Calculated properties

When a (0001) slab of Ta3W in R-3m, No. 166 (5.6 Å thick layer) is calculated with DFT-PBEsol, the density of states within about 0.2 eV of the Fermi level is 1.008 states/eV per atom.